- KHClI (Pm), at 4 GPa: r2SCAN lowest zone-centre optic mode frequency (negative when imaginary) 52.92 1/cm, one-third of the trace of the high-frequency dielectric tensor 3.264, directionally averaged long-wavelength refractive index 1.807
- PbGe7 (Pmm2): r2SCAN (remark: metallic, and in good metals electrons carry most of the heat; the lattice part leaves out scattering by electrons, so may be too high) lowest zone-centre optic mode frequency (negative when imaginary) 42.93 1/cm, mean κ_lat (T = 300 K) 15.53 W m-1 K-1, mean phonon thermal conductivity κ_ph at 300 K, excluding phonon-isotope scattering 16.43 W m-1 K-1
- L12 Al3Y: PET-MAD-S 1.6 (machine-learned potential) lowest zone-centre optic mode frequency (negative when imaginary) 154.3 1/cm
- CdZn2S2Se (C222): Stillinger-Weber (force field) (remark: doubtful: it relaxed to a cell whose proportions differ from the given one's by over 8%) lowest zone-centre optic mode frequency (negative when imaginary) 54.23 1/cm
- InGa5Bi6 (P3m1), -3% biaxial strain in the (0001) plane: r2SCAN (remark: doubtful: differences from other cells or methods may come from unequal k-meshes, smearings or other settings) lowest zone-centre optic mode frequency (negative when imaginary) 19.24 1/cm
- Hg4MgSe4Te (Imm2): r2SCAN lowest zone-centre optic mode frequency (negative when imaginary) 13.22 1/cm
- AlCuN (P4/nmm), at 12 GPa: CHGNet 0.3.0 (machine-learned potential) lowest zone-centre optic mode frequency (negative when imaginary) -49.74 1/cm
- BeHgS2 (Pmn21): PBEsol lowest zone-centre optic mode frequency (negative when imaginary) 26.98 1/cm
- MgCdZn2S4 (Cm), biaxially strained by +2.4% in the (001) plane: PBEsol lowest zone-centre optic mode frequency (negative when imaginary) 59.21 1/cm, one-third of the trace of the high-frequency dielectric tensor 5.637, directionally averaged long-wavelength refractive index 2.374
- Hg4STe3 (Cm): PBEsol lowest zone-centre optic mode frequency (negative when imaginary) 16.90 1/cm
- NbPtAl2 (P4/mmm), uniaxial ε_[001] = +1.5%, ε_⊥ = 0: SevenNet-l3i5 (machine-learned potential) lowest zone-centre optic mode frequency (negative when imaginary) 94.33 1/cm
- MgCd2Zn3O6 (P3m1): PBEsol lowest zone-centre optic mode frequency (negative when imaginary) 27.08 1/cm
- ZrBiSe (Immm), using the ZrSbSe cell parameters: LDA lowest zone-centre optic mode frequency (negative when imaginary) 53.46 1/cm
- CaPdTe (F-43m): PET-OMat-S (machine-learned potential) lowest zone-centre optic mode frequency (negative when imaginary) 84.62 1/cm
- Sc3In2Al2N7 (R-3m), -1% biaxial strain in the (0001) plane: HSE06 lowest zone-centre optic mode frequency (negative when imaginary) 78.34 1/cm
- CaP2O6 (C2/m): r2SCAN lowest zone-centre optic mode frequency (negative when imaginary) -495.6 1/cm, one-third of the trace of the high-frequency dielectric tensor 2.631, directionally averaged long-wavelength refractive index 1.622 [experimental value: CaP2O6 (amorphous): refractive index 1.551 (at 589.3 nm, melt-quenched glass, nominal batch composition)]